Computed values

Task: estimate the PET-OMat-S (machine-learned potential) result for Ir₂Cu₂Ni (R3̄m, rhombohedral) (in the unit cell of Ir₂Cu₂Pd) (remark: without LO-TO splitting).
Answer: highest phonon wavenumber at q = 0 (without LO–TO splitting) 223 1/cm

Q: What does DFT (PBEsol) give for InGeBi (Cm)?
A: The lowest zone-center optical phonon frequency (negative if imaginary) is 32.17 1/cm.

Q: What does DFT (r2SCAN) give for NaCd2InSe3S (Cm)?
A: The average electron effective mass is 0.17 m₀.

Task: estimate the vdW-DF2 result for MgSc₂HfO₆ (R3, rhombohedral).
Answer: volume per atom 12.3 Å3/atom

Task: estimate the hybrid DFT (HSE06) result for Ta₃Mo₂ (I4/mmm, tetragonal) (remark: doubtful: it includes the strain energy of another functional's geometry).
Answer: ΔEf -0.19 eV per atom

Task: estimate the DFT (PBEsol) result for PbSiGe₂ (Pmm2, orthorhombic).
Answer: density of states within about 0.2 eV of the Fermi energy 0.084 states/eV per atom, G_VRH 31.88 GPa, Hill Young's modulus EH 80.31 GPa, VRH Poisson's ratio 0.259, longitudinal wave speed cL in a polycrystal 4.021 km s⁻¹ and polycrystalline shear wave velocity 2.292 km s⁻¹

Task: estimate the rVV10 result for ScSeF (C2/m, monoclinic) (remark: without LO-TO splitting).
Answer: highest phonon wavenumber at q = 0 (without LO–TO splitting) 376 1/cm

Q: What does TM give for ZrNbMoIr (F-43m)?
A: The volume per atom is 16.9 Å3/atom.

Task: estimate the DFT (r2SCAN) result for Al₂GaAs₃ (R3, rhombohedral).
Answer: ΔEf -0.57 eV per atom

Task: estimate the DFT (PBEsol) result for TiTaSi (I4/mmm, tetragonal) (remark: doubtful: it relaxed to a cell whose proportions differ from the given one's by over 8%).
Answer: density of states within about 0.4 eV of the Fermi energy 0.600 states/eV per atom and largest normal-mode wavenumber at the simulation cell's Brillouin-zone center 386.5 1/cm

Task: estimate the hybrid DFT (HSE06) result for Hf₂Ge (I4/mcm, tetragonal) (uniaxial strain ε = +1.5% along [100]).
Answer: volume per atom 19.5 Å3/atom

Task: estimate the DFT (r2SCAN) result for Au₃GaSb₂ (I4/mmm, tetragonal) (in the unit cell of Au₃InSb₂).
Answer: mean nearest-neighbour distance 2.767 Å and mean distance d_avg of the 6 nearest atoms from the Ga site 2.859 Å

Task: estimate the DFT (PBEsol) result for AuPt2Zn (P4/mmm).
Answer: ΔEf -0.25 eV per atom

Q: What does PET-MAD-S 1.6 (machine-learned potential) give for In₅GaP₆ (C222, orthorhombic)?
A: The lowest zone-center optical phonon frequency (negative if imaginary) is 67.09 1/cm, the directionally averaged lattice thermal conductivity κL at 300 K is 37.71 W/(m K) and the Tr(κL)/3 at 300 K with zero isotopic mass variance is 38.18 W/(m K).

Task: estimate the DFT (PBEsol) result for PbSn₄S₅ (C2/m, monoclinic).
Answer: lowest zone-center optical phonon frequency (negative if imaginary) 33.89 1/cm

Q: What does hybrid DFT (HSE06) give for ordered In₀.₅Al₁.₅NAs (P3m1, trigonal)?
A: The volume per atom is 17.3 Å3/atom.